DFT results

FePt6Ru [Pm-3m] / DFT-r2SCAN / volumetric mass density: 18.55 g/cm³ / signed distance to the hull of all other phases (positive above): 49 meV/atom / crystal binding energy relative to isolated atoms: 5.76 eV per atom / DOS at the Fermi level: 0.83 per eV per atom
RbTlSe [Pnma] / r²SCAN+rVV10 / volumetric mass density: 5.85 g/cm³ / signed distance to the hull of all other phases (positive above): -42 meV/atom / crystal binding energy relative to isolated atoms: 2.85 eV per atom
BiCrO3 [I-42d] / PBE+U / volumetric mass density: 7.89 g/cm³ / DOS at the Fermi level: 0.48 per eV per atom; vs experiment: BiCrO3 (perovskite, C2/c): density 8.715 g/cm³ (from unit-cell volume)
RbCdHfTaO6 [P21/m] / DFT-r2SCAN / volumetric mass density: 8.31 g/cm³ / signed distance to the hull of all other phases (positive above): 68 meV/atom / crystal binding energy relative to isolated atoms: 6.07 eV per atom
Cl3W [R-3c] / r²SCAN+U+rVV10 / volumetric mass density: 5.41 g/cm³ / signed distance to the hull of all other phases (positive above): 68 meV/atom
ClFeHO [Cmc2_1] / r²SCAN+U+rVV10 / volumetric mass density: 3.48 g/cm³ / signed distance to the hull of all other phases (positive above): 47 meV/atom
BIr3Lu [Pm-3m] / DFT-r2SCAN / volumetric mass density: 17.50 g/cm³ / crystal binding energy relative to isolated atoms: 7.11 eV per atom / DOS at the Fermi level: 0.45 per eV per atom
Co4Fe2GaSi [I4_1/amd] / DFT-r2SCAN / volumetric mass density: 8.28 g/cm³ / signed distance to the hull of all other phases (positive above): -9 meV/atom / crystal binding energy relative to isolated atoms: 4.82 eV per atom / DOS at the Fermi level: 0.16 per eV per atom
CsNO3 [P6_3mc] / r²SCAN+rVV10 / volumetric mass density: 3.36 g/cm³ / signed distance to the hull of all other phases (positive above): 28 meV/atom / crystal binding energy relative to isolated atoms: 3.94 eV per atom; vs experiment: CsNO3 (P31): density 3.66 g/cm³ (298 K)
BiIrSe [Pmn2_1] / r²SCAN+rVV10 / volumetric mass density: 12.13 g/cm³ / signed distance to the hull of all other phases (positive above): 40 meV/atom / crystal binding energy relative to isolated atoms: 4.57 eV per atom; vs experiment: BiIrSe (pyrite type, P213): density 12.82 g/cm³ (298 K, ordered, X-ray density)
CrLa2MoO6 [R-3] / DFT-r2SCAN / volumetric mass density: 6.97 g/cm³ / signed distance to the hull of all other phases (positive above): 55 meV/atom / crystal binding energy relative to isolated atoms: 6.38 eV per atom
CoNi3 [P6_3/mmc] / DFT-PBE / volumetric mass density: 8.92 g/cm³ / signed distance to the hull of all other phases (positive above): 25 meV/atom / crystal binding energy relative to isolated atoms: 4.81 eV per atom / DOS at the Fermi level: 1.75 per eV per atom
Be2PtRh [Fm-3m] / DFT-r2SCAN / volumetric mass density: 12.09 g/cm³ / signed distance to the hull of all other phases (positive above): -35 meV/atom / crystal binding energy relative to isolated atoms: 5.48 eV per atom / DOS at the Fermi level: 0.20 per eV per atom
As3O2PS4 [P2_1/m] / r²SCAN+D4 / volumetric mass density: 3.05 g/cm³ / signed distance to the hull of all other phases (positive above): 68 meV/atom
RhTe4Y3 [I-42d] / r²SCAN+rVV10 / volumetric mass density: 6.93 g/cm³ / crystal binding energy relative to isolated atoms: 5.07 eV per atom
WRe2B [Cmcm] / DFT-PBE / volumetric mass density: 18.43 g/cm³ / signed distance to the hull of all other phases (positive above): -30 meV/atom / crystal binding energy relative to isolated atoms: 7.82 eV per atom / DOS at the Fermi level: 0.44 per eV per atom
Ba2MgMnO6 [Fm-3m] / DFT-PBE / volumetric mass density: 5.88 g/cm³ / signed distance to the hull of all other phases (positive above): 159 meV/atom / crystal binding energy relative to isolated atoms: 4.97 eV per atom / DOS at the Fermi level: 0.57 per eV per atom
BeLuSi [P6_3/mmc] / DFT-r2SCAN / volumetric mass density: 7.23 g/cm³ / signed distance to the hull of all other phases (positive above): -73 meV/atom / crystal binding energy relative to isolated atoms: 4.93 eV per atom / DOS at the Fermi level: 0.35 per eV per atom
Li2MoO3 [P-1] / r²SCAN+U+rVV10 / volumetric mass density: 4.73 g/cm³ / signed distance to the hull of all other phases (positive above): 6 meV/atom; vs experiment: Li2MoO3 (α, cubic, Fm-3m): density 4.89 g/cm³ (X-ray density, X-ray diffraction)
Cl4Hg3Te [R3] / DFT-PBE / volumetric mass density: 5.02 g/cm³ / crystal binding energy relative to isolated atoms: 1.65 eV per atom; vs experiment: Cl4Hg3Te (orthorhombic): density 6.52 g/cm³
Cu2ZnO3 [I-4m2] / DFT-r2SCAN / volumetric mass density: 5.98 g/cm³ / crystal binding energy relative to isolated atoms: 3.98 eV per atom
Rb3PtH5 [P4/mbm] / DFT-r2SCAN / volumetric mass density: 4.26 g/cm³ / signed distance to the hull of all other phases (positive above): 4 meV/atom / crystal binding energy relative to isolated atoms: 2.60 eV per atom
rutile TiO2 [P42/mnm] / r²SCAN+U / volumetric mass density: 4.23 g/cm³; vs experiment: density 4260 kg/m³ (rutile, 298 K)
LiPSr [Pnma] / DFT-r2SCAN / volumetric mass density: 3.20 g/cm³ / signed distance to the hull of all other phases (positive above): 6 meV/atom / crystal binding energy relative to isolated atoms: 3.40 eV per atom